Compound; Symmetry; System; Method; Remark; Formation energy [eV/atom]
monoclinic Co₄PtNi₅; C2/m, No. 12; -; SevenNet-0 (machine-learned potential); -; 0.01
tetragonal AgNi₂VS₄; P4̄2m, No. 111; -; DFT (PBEsol); -; -0.57
orthorhombic TiFe₅B₂; Immm, No. 71; -; DFT (PBEsol); -; -0.29
tetragonal AuZn₅; P4/mmm, No. 123; -; TPSS; doubtful: it includes the strain energy of another functional's geometry; -0.04
rhombohedral LiSmSe₂; R3̄m, No. 166; -; PET-OMat-S (machine-learned potential); -; -1.68
hexagonal TaMoSi; P6̄2m, No. 189; -; LAK; doubtful: it includes the strain energy of another functional's geometry; -0.54
orthorhombic Mo₂RhCu₅; Amm2, No. 38; -; DFT (PBEsol); -; 0.24
orthorhombic Au₃AgBi₂In₂; Fmmm, No. 69; -; r2SCAN meta-GGA; doubtful: it includes the strain energy of another functional's geometry; 0.06
rhombohedral HfInSe₂; R3̄m, No. 166; -; RPA@r2SCAN; -; -1.01
triclinic C₆H₁₂Bi₂O₈; P1̄, No. 2; -; rVV10; -; -0.57
Ta3Nb3W4Mo4; Amm2; Amm2 order with 50% unlike pairs; r2SCAN meta-GGA; -; -0.06
TaNi5; F-43m; -; RPA@r2SCAN; -; -0.18
rhombohedral Ba₂IrNiZn₆; R3̄m, No. 166; -; DFT (PBEsol); -; -0.25
Hg2ZnTe3; I4/mmm; -; DFT (PBEsol); -; -0.08
cubic GaSnBi₂; Fm3̄m, No. 225; -; AM05; -; 0.08
tetragonal TaSiP; P4/nmm, No. 129; -; r2SCAN meta-GGA; -; -0.65
tetragonal SrSnO₃; P4/mbm, No. 127; -; DFT (PBEsol); -; -2.34
monoclinic ordered In₀.₅Ga₀.₅P₀.₅As₀.₂₅Sb₀.₂₅; C2, No. 5; -; HSE06 hybrid DFT; doubtful: it includes the strain energy of another functional's geometry; -0.32
tetragonal YNi₂P₂; P4/nmm, No. 129; -; SevenNet-l3i5 (machine-learned potential); -; -1.03
tetragonal TaGe₂; I4/mmm, No. 139; -; RPA@r2SCAN; -; -0.19
hexagonal Cd₃Y₃AgCuZn; P6̄, No. 174; -; SCAN; doubtful: it includes the strain energy of another functional's geometry; -0.44
monoclinic NaSeO₂F; P2₁/m, No. 11; -; r2SCAN meta-GGA; -; -1.60
Sb8S9; R-3m; -; DFT-LDA; doubtful: it includes the strain energy of another functional's geometry; -0.39
tetragonal Pd₄Zn₅; I4/mmm, No. 139; -; DFT (PBEsol); -; -0.39